DFT results

| formula | space group | system | functional | theoretical band gap [eV] |
|---|---|---|---|---|
| Sr2AlVO6 | Fm-3m | on the lattice of Sr2AlTaO6 | HSEsol | 2.4 |